DFT results

Crystal & System & Theory & Remark & Result \\
\hline
α-cristobalite SiO2(101) with 4.9 single silanols per nm² & etch step (*O)3HfF + HCl(g) → (*O)2HfClF···*OH (HCl adding across the Hf-O back bond; Hf in place of the reacting Si atom), 1.63 nm² cell & HSE06-D3(BJ)//r2SCAN+rVV10 with a ωB97M-V cluster correction & r2SCAN+rVV10 missed its lab check on barriers; a lower adsorbed state, with the proton already passed, may exist & E_a (from the adsorbed state) 0.36 eV \\
clean Si(001)-2x1 with its in-plane lattice constant changed by +3.0% & reaction SiHCl3(g) → SiHCl2* + Cl* (dissociative adsorption; the two halves go to the two atoms of one dimer) at whichever two nearby dimer atoms give the lowest path (bare Si and bare Si), 2.51 nm² supercell & r2SCAN+rVV10 & this method missed its lab check on barriers; a barrierless path may exist & E_a from the adsorbed state 0.13 eV; apparent barrier referenced to separated reactants -0.26 eV; backward reaction barrier 2.23 eV; energetic span δE, max(E_j − E_i) with state j after state i 0.13 eV \\
amorphous Si3N4 with 4.3 NH2 and 4.3 NH per nm² & reaction [C5H7O2]* + Hf(OtBu)4 → OtBu* + [C5H7O2]Hf(OtBu)3 (Hf(OtBu)4 = tetrakis(tert-butoxo)hafnium) at a full inhibitor layer of acetylacetone (enol) (bound by Hacac + NH2* → C5H7O2* + NH3; 3.4 per nm²), 1.16 nm² cell & optB88-vdW//r2SCAN+rVV10 & not checked against measurements; crowded by its periodic images; from a constrained structure, not a true saddle; its edge-sharing tetrahedra may be unusually reactive; one patch of a glass that a learned potential made; the slab has a lower form & activation barrier relative to the adsorbed state 7.23 eV \\
Si0.5Ge0.5(100)-(2×1) with the dangling bond of each dimer atom saturated by one H & reaction Si-H* + Si2H6 → Si-SiH2(SiH3)* + H2, surface cell area 1.22 nm² & ωB97M-V//r2SCAN+rVV10 & r2SCAN+rVV10 missed its lab check on barriers; one random arrangement of the alloy; other bonds change too & activation barrier relative to the adsorbed state 2.55 eV; transition-state energy referenced to the reactants at infinite separation 2.05 eV \\
bare amorphous HfO2 & etch step SOCl2(g) → Cl (on 1 Hf) + SOCl (on 1 Hf and 1 O) (SOCl2 breaking its S-Cl bond), 1.19 nm² cell & HSE06-D3(BJ)//r2SCAN+rVV10 & not checked against measurements; one patch of a glass that a learned potential made & E_a from the adsorbed state 0.39 eV; energy of the TS referenced to the separated reactants -1.08 eV; backward reaction barrier 1.96 eV \\
Cu2O(100) with 5.6 bridging OH per nm² (a model of copper's native oxide) & reaction BuPO3H2 → O2P(OH)Bu* + H* (by O-H scission; BuPO3H2 = butylphosphonic acid), 1.43 nm² cell & optB88-vdW//r2SCAN+rVV10 & r2SCAN+rVV10 missed its lab check on barriers; a lower path may exist & activation barrier relative to the adsorbed state 0.60 eV; transition-state energy referenced to the reactants at infinite separation -0.98 eV \\
amorphous Al2O3 film surface with an areal OH density of 7.2/nm² & reaction O-H* + GaCl3 → O-GaCl2* + HCl, surface cell area 1.11 nm² & r2SCAN+rVV10 & this method missed its lab check on barriers; includes a surface proton's move; one patch of a glass that a learned potential made; other bonds change too; the saddle covers only part of the step; the slab has a lower form & activation barrier relative to the adsorbed state 1.29 eV \\
clean W(110) & reaction MoO2Cl2 → MoOCl2* + O* (dissociative adsorption), 1.13 nm² supercell & rev-vdW-DF2//r2SCAN+rVV10 & r2SCAN+rVV10 missed its lab check on barriers; a barrierless path may exist; a higher saddle may lie on the way; a lower path may exist; a structure isn't fully relaxed; the saddle covers only a later part of the step & energy barrier measured from the start of the path 0.03 eV; apparent barrier referenced to separated reactants -4.66 eV; backward reaction barrier 0.15 eV \\